Within r2SCAN meta-GGA, the (55-1)/(117)[1-10] asymmetric tilt CSL boundary (Σ = 3) in B1-phase MgO (remark: from thin grains and few k-points, so it can be tenths of an eV off; the two grains' band edges are offset, which narrows the gap) is found to have a highest occupied level relative to the bulk valence band maximum of 0.32 eV and a lowest empty level relative to the bulk conduction band minimum of -1.30 eV.
Within r2SCAN meta-GGA, the Σ13 (320)[001] symmetric tilt grain boundary in diamond-cubic Si (remark: from thin grains and few k-points, so it can be tenths of an eV off) is found to have a highest occupied level relative to the bulk valence band maximum of 0.04 eV and a lowest empty level relative to the bulk conduction band minimum of 0.03 eV.